{"compound": "Cd4 O3 Se1", "space_group": "I4̄2m, tetragonal", "method": "r²SCAN", "V/N [Å^3/atom]": 18.6}
{"compound": "I1 Sb1 Te1", "space_group": "C2/m, monoclinic", "method": "r2SCAN+rVV10", "theoretical Kane energy at the minimum direct band gap [eV]": 1.19, "theoretical optical absorption edge minus bandgap [eV]": 0.46}
{"compound": "Ca3 Cu2 Ge3", "space_group": "Cmcm, orthorhombic", "method": "r2SCAN, from the optical spectrum", "free-carrier plasma energy [eV]": 3.37}
{"compound": "half-Heusler TiNiSn", "space_group": "F4̄3m, cubic", "method": "r2SCAN+rVV10", "highest principal lattice thermal conductivity (LTC) at 300 K from an r2SCAN phonon BTE calculation [W m-1 K-1]": 18.59}